monoclinic Fe₄GeAs₃ in Pm, no. 6, (210) facet by DFT (r2SCAN) -> surface energy 1.07 J/m²
orthorhombic Ca₂InPN₄ in Pmn2₁, no. 31 by hybrid DFT (HSE06) -> calculated band gap 2.17 eV
monoclinic Ta₂V₃C₄ in C2/m, no. 12, dilute F dopant by DFT (r2SCAN) -> heat of solution of F on C's site -2.78 eV, heat of solution of F on C's site at saturation 1.51 eV, change of volume by one atom of F on C's site 3.6 Å³
eta-TiNi3 in P63/mmc, neutral Ni vacancy, Ni-rich by DFT (r2SCAN) -> formation energy 1.94 eV
tetragonal Pr₂ZnBi₄ in P4̄m2, no. 115, (113) facet by r2SCAN+rVV10 -> surface energy 0.83 J/m²
Aurivillius-phase CaBi₂Ta₂O₉ in Cmc2₁, no. 36, (100) facet by r2SCAN+rVV10 -> semilocal electron affinity 4.42 eV, semilocal ionisation energy 7.83 eV
trigonal Bi₂In₂Te₅ in P3̄m1, no. 164, neutral vacancy on the Te sublattice, under tellurium-rich conditions by r2SCAN+rVV10 -> formation energy 0.23 eV
monoclinic Ga₄SnO₈ in C2/m, no. 12, interstitial Si atom by the study of a defect (r2SCAN, against HSE06's band edges, with one trapped carrier's self-interaction removed) -> defect's formation energy in mid-gap, under the growth that favours it 1.26 eV, interstitial's formation energy in mid-gap, from its element -2.20 eV
tetragonal Mn₅Sn₇ in I4mm, no. 107, (211) facet by DFT (r2SCAN) -> surface energy 0.73 J/m²
monoclinic AgGe₃Te₄ in Pm, no. 6, neutral vacancy on the Te sublattice by DFT (r2SCAN) -> change of the net moment by a vacancy 0.00 μB
orthorhombic HfTiN in Cmmm, no. 65 by DFT (r2SCAN) -> bulk modulus 208 GPa
monoclinic ScAsO₃ in P2₁/m, no. 11 by DFT (r2SCAN) -> shear modulus 14 GPa, Young's modulus 35 GPa